{"compound": "SiH(GeH3)(SiH3)-GeH3 cluster model of SiGe at the first transition state of silicon–germanium bond scission by OH⁻ in water", "system": "3 further explicit waters, etchant at 1 mol/L, associative path; at this point: Si-O forms", "method": "B3LYP-D4/C-PCM", "Si-Ge distance (bond to the leaving group) [Å]": 2.385, "magnitude of the imaginary frequency [cm-1]": 115, "Si-O distance (forming bond) [Å]": 2.388, "angle between the forming bond and the bond to the leaving group [degrees]": 83}
{"compound": "YAG (YAG)", "space_group": "Ia-3d, no. 230", "system": "rhodium on the yttrium site (RhY)", "method": "r2SCAN", "remark": "the spin is unsure", "local moment on the Rh atom (charge 0, in its PAW sphere) [μB]": 1.59, "local moment on the Rh atom (charge -1, in its PAW sphere) [μB]": 2.45}
{"compound": "CH3C(CH2)NC* on Ni/Si-terminated NiSi(111) with Si* preadsorbed at 13.0 nm⁻²", "system": "in-plane cell area 1.16 nm²", "method": "optB88-vdW//rev-vdW-DF2", "remark": "the same calculation in rev-vdW-DF2 missed its lab check on clean surfaces; the surface itself rearranges; the clean surface was searched harder than the layer", "change in adsorption energy from the clean surface (positive if weaker) [eV]": 0.53}
{"compound": "initially clean Mo(100) surface with S at a coverage of 10.1 × 10¹⁴ cm⁻²", "system": "recoil ejection of S from the surface, topmost S, bonded to 4 Mo atoms of the slab, initial velocity along the outward normal, 0.79 nm² supercell, T = 0 K", "method": "r2SCAN", "mean length of its S-Mo bonds to the surface (before the kick) [Å]": 2.50, "Bader charge of the kicked S (before the kick) [e]": -0.71, "mean Bader charge of the Mo bonded to it (before the kick) [e]": 0.62}
{"compound": "beta-gallium(III) oxide", "space_group": "C2/m, no. 12", "system": "silicon on the gallium site complexed with lithium on the gallium site (SiGa–LiGa), charge +1, spin 1, on the Ga site with 4 O at a mean 1.84 Å and the Ga site with 4 O at a mean 1.84 Å, about C1 symmetry, nucleus: Si with 4 O at 1.61 to 1.67 Å, part of the defect, 3.52 Å from the atom with the most spin", "method": "DD-PBE0 on HSE06 geometries", "net spin on the atom (in its Voronoi cell) [electrons]": 0.000}
{"compound": "tetragonal SrTiO3", "space_group": "I4/mcm", "system": "Os on Ti's site, charge +1, spin 3/2, about C1 symmetry, nucleus: O with 1 Os at 1.93 Å, 1 Ti at 2.06 Å and 2 Sr at 2.73 to 2.75 Å, 1.93 Å from the atom with the most spin", "method": "r2SCAN on HSE06 geometries", "remark": "some of the distortion may be the host's own; in a test radical the isotropic part was over 25% off the all-electron value", "isotropic ¹⁷O hyperfine coupling a [MHz]": -6.65, "axial ¹⁷O hyperfine coupling b (A∥ = a + 2b) [MHz]": 4.22}
{"compound": "amorphous phase of InGaZnO4 (3 K/ps quench)", "system": "O atom (bonded to 2 In and 1 Ga; 3.57 Å from the defect) at interstitial H (charge -1; as a hydroxyl; nearest metals Zn at 2.5 Å, In at 2.6 Å, In at 2.7 Å, In at 2.7 Å and In at 2.7 Å)", "method": "r2SCAN", "remark": "such values missed their lab check; a learned potential made the glass; metals trap two of the electrons, and in HSE06 such forms are almost never as stable as charge +1; includes a lasting rearrangement of the glass", "quadrupole coupling C_Q of ¹⁷O [MHz]": 6.10, "field-gradient asymmetry η": 0.25}
{"compound": "fluorinated m-ZrO2(-111), F areal density 18.0 × 10¹⁴ cm⁻²", "system": "reaction Zr* + 4 F* + 2 Si(CH3)3(OCH3)(g) → Zr vacancy + ZrF2(OCH3)2(g) + 2 SiF(CH3)3(g) at a top Zr atom (originally bonded to 6 F; already out on the surface, 6.4 Å from its lattice site), 1.33 nm² cell of a rebuilt version of the surface", "method": "RPBE//r2SCAN+rVV10", "remark": "r2SCAN+rVV10 missed its lab check on which materials etch; the surface has many rebuilt forms, and lower ones may exist; the surface is metastable, as it has a lower form", "overall reaction energy per atom removed [eV]": 0.59}
{"compound": "Si3N4 on (001)-oriented Si", "system": "N atom (bonded to 3 Si at 1.74 to 1.80 Å; 3.4 Å from the defect's centre; 2.5 Å into the amorphous Si3N4 from the interface) at an N vacancy (charge -1; 3.2 Å into the amorphous Si3N4 from the interface) in a stack", "method": "r2SCAN ΔSCF on HSE06 geometries", "remark": "atoms' shifts narrowly missed their lab check; one small model of the interface", "core-level N 1s binding-energy shift (relative to the same atom without the defect) [eV]": -0.77}
{"compound": "Ir(111)-(2×2)-O (θ = 1/4, fcc sites)", "system": "Sn atom (in ClSn; bonded to Cl, and to 3 Ir of the surface) of reacted SnCl4 (split into ClSn (on Ir) and 3 × Cl (on Ir)), adsorbed at an areal density of 0.98/nm²", "method": "RPBE ΔSCF on r2SCAN+rVV10 geometries", "remark": "not checked against measurements; other products may be lower", "core-level Sn 3d5/2 binding-energy shift (relative to Sn bonded to 4 Cl in gaseous SnCl4, after adding the adsorbate-free surface's work function) [eV]": -3.65}
{"compound": "bare wurtzite ZnO(10-10)", "system": "reaction H2 → H* + H* (dissociative adsorption), in-plane supercell area of 1.34 nm²", "method": "RPBE//r2SCAN+rVV10", "remark": "r2SCAN+rVV10 missed its lab check on barriers; a product with both H on O may be much lower", "reverse barrier [eV]": 0.44}
{"compound": "titanium diboride (TiB2)", "space_group": "P6/mmm, no. 191", "system": "Pt in solid solution, chemical potentials bounded by the elemental phases or spontaneous vacancy formation, competing compounds not considered", "method": "r2SCAN", "remark": "not checked against measurements; may not be converged with the cell's size; this route is in doubt", "equilibrium activation energy of diffusion as an interstitial, from its most stable site (Ti-rich) [eV]": 8.25, "equilibrium activation energy of diffusion as an interstitial, from its most stable site (B-rich) [eV]": 9.30}
{"compound": "rutile tin dioxide", "system": "tungsten on the tin site (WSn), charge +1, spin 1/2, about D2h symmetry, nucleus: O with 3 Sn at 2.05 to 2.06 Å, 4.98 Å from the atom with the most spin, mean of 4 alike", "method": "r2SCAN on HSE06 geometries", "remark": "sensitive to the k-mesh", "quadrupole coupling eQVzz/h of ¹⁷O [MHz]": 6.38, "net spin on the atom (in its Voronoi cell) [electrons]": 0.003}
{"compound": "reaction SiH2(SiH3)-SiH3 + HF (Si-Si cleavage, aqueous, Si cluster model)", "system": "1 further explicit water, etchant at 1 mol/L, associative path", "method": "DLPNO-CCSD(T)/CBS//B3LYP-D4 plus ωB97M-V/SMD solvation", "remark": "this method missed its lab check; a structure keeps a stray imaginary mode", "Gibbs energy of the intermediate relative to the separated reactants (adduct, 25 °C) [kJ/mol]": 148.9}
{"compound": "alpha-gallium nitride", "system": "silicon on the gallium site complexed with aluminum on the gallium site (SiGa–AlGa), charge +1, Cs symmetry, local vibrational mode: the 5th highest of 9 found about its light atoms, shared by the defect's Al and Si, in a phonon gap", "method": "r2SCAN", "remark": "further local modes may be missing", "share of the mode's kinetic energy (on an N 1.90 Å from the defect's Al)": 0.03, "angle of the motion from the c axis (for the defect's Al) [degrees]": 42}
{"compound": "gas-phase abstraction step Ni(TMEDA)Cl2 + OH → Ni(CH3N(CH2)CH2CH2N(CH3)CH3)Cl2 + H2O", "system": "tmeda: tetramethylethylenediamine", "method": "r2SCAN-D4//ωB97X-D3(BJ)", "remark": "the same calculation in ωB97M-V missed its lab check on transition metals' reaction enthalpies; spin-contaminated", "reaction enthalpy at 298 K [kJ/mol]": -170.6}